Simulation summary

- BaPtP2 in P2/m, neutral Pt-on-P antisite, 32-atom cell, from the pure elements: DFT (r2SCAN) defect formation energy 1.06 eV
- Sr2CaI6, sheet: hybrid DFT (HSE06) ionization potential 7.56 eV
- Ni3Mn2Ge in No. 166, O_i^{0} center, periodic cell with 24 atoms: DFT (r2SCAN) DOS within ~0.4 eV of EF 0.490 states/eV per atom, spin polarization near EF -10.78 %, net μ_spin per cell 35.44 Bohr magnetons, largest local magnetic moment (spin contribution) 4.001 Bohr magnetons
- (11-20) Zr3C2 surface in No. 166, thickness t = 5.0 Å: DFT (r2SCAN) E_vac − EF 3.07 eV
- ordered In0.75Ga0.25N in No. 115, Vac_In^{0} center (site 2 of 2), 32-atom supercell, elemental reference states: GAM (remark: doubtful: it includes the strain energy of another functional's geometry) defect formation energy 5.13 eV
- Al2Ta5TiC4 in No. 156, Si_Al center (next to 6 Al and 6 Ta), 1/8 substitution: DFT (r2SCAN) substitution energy 0.47 eV
- AuTa, film, in (101) orientation,, ~12 Å slab cut parallel to {111} of the cubic parent structure, with Nb occupying the outermost Ta sites: rev-vdW-DF2 E_vac − EF 4.79 eV
- In9Cu11 in No. 10, Pb_In center (site 1 of 5), 1/18 substitution: DFT (r2SCAN) unit-cell parameter a 7.378 Å, unit-cell edge length b 4.360 Å, unit cell dimension c 10.45 Å, average bond length at the dopant site (12 nearest neighbors) 2.987 Å, relative change in volume per atom 1.081 %
- (001) Mn2Ge surface in No. 139, thickness t = 6.1 Å: DFT (LDA) net spin moment 1.03 μB per atom
- NiCo2Fe2 in No. 107: PET-OMat-S (machine-learned potential) C44 85.75 GPa, isotropic Poisson ratio (VRH) 0.349, longitudinal sound speed in the polycrystalline material 5.056 km s⁻¹, vt (polycrystal) 2.434 km s⁻¹, Debye temperature from elastic wave velocities 364.5 K
- CuScCaSrO6 in No. 216: LDA+U DOS within ~0.4 eV of EF 0.463 states/eV per atom
- Ga6Ti10C in No. 162, Zn_Ga center, 1/18 substitution: DFT (r2SCAN) DOS within ~0.4 eV of EF 0.861 states/eV per atom